Si₂CGe(0 1 0) slab (space group Cm), film thickness 5.2 Å / PBE / surface energy: 1.11 J/m2